Computed values

compound	case	functional	remark	Fermi level above the conduction band edge (undoped host with as many electrons in jellium) [eV]
Ta-doped InGaZnO4 (R3m, 11.1% of Ga sites substituted, 1.4×10²¹ cm⁻³)	non-SOC calculation, crystal with distinct Ga and Zn layers, ordered array of charge-neutral dopants, local symmetry Cs, undoped lattice constants from r2SCAN	r2SCAN	not checked against measurements; another form is close in energy, and other methods may prefer it	1.888